First-principles data

1. IrSi in Pnma, dissolved Cd, rich limits set by the pure elements or spontaneous vacancies, ignoring other compounds: RPBE on r2SCAN geometries (remark: the same calculation in r2SCAN missed its lab check; this route is in doubt) Ir-rich equilibrium activation enthalpy of diffusion via V_Si, with its most stable site as the zero of energy 2.78 eV, Si-rich equilibrium activation enthalpy of diffusion via V_Si, with its most stable site as the zero of energy 6.42 eV
2. RhSi in Pnma, no. 62, dissolved Zn, rich limits from the elemental reference phases or the onset of spontaneous vacancy formation, neglecting secondary compound phases: RPBE on r2SCAN geometries (remark: the same calculation in r2SCAN missed its lab check) Rh-rich equilibrium activation enthalpy of diffusion via V_Si, with its most stable site as the zero of energy 1.80 eV, Si-rich equilibrium activation enthalpy of diffusion via V_Si, with its most stable site as the zero of energy 4.37 eV
3. NiSi in Pnma, no. 62, dissolved Ca, rich limits from the elemental reference phases or the onset of spontaneous vacancy formation, neglecting secondary compound phases: RPBE on r2SCAN geometries (remark: the same calculation in r2SCAN missed its lab check; this route is in doubt) Ni-rich equilibrium activation enthalpy of diffusion via V_Si, with its most stable site as the zero of energy 1.30 eV, Si-rich equilibrium activation enthalpy of diffusion via V_Si, with its most stable site as the zero of energy 2.22 eV
4. TiSi in Pnma, no. 62, dissolved Cu, rich limits from the elemental reference phases or the onset of spontaneous vacancy formation, neglecting secondary compound phases: PBEsol on r2SCAN geometries (remark: the same calculation in r2SCAN missed its lab check; this route is in doubt) Ti-rich equilibrium activation enthalpy of diffusion via V_Si, with its most stable site as the zero of energy 4.20 eV, Si-rich equilibrium activation enthalpy of diffusion via V_Si, with its most stable site as the zero of energy 6.07 eV